Calculated properties

- monoclinic niobium diantimonide (NbSb2) (C2/m), (010) biaxial strain, ε_∥ = +1.6%, ε_⊥ = 0: DFT (PBEsol) (remark: doubtful) density of states within about 0.2 eV of the Fermi level 0.170 states/eV per atom
- trigonal ordered AlSb0.5As0.5 (P3m1), with the lattice vectors of Ga2SbAs: DFT (PBE) mean distance to the nearest neighbour 2.551 Å, mean distance from the Al site to its 4 nearest neighbours 2.598 Å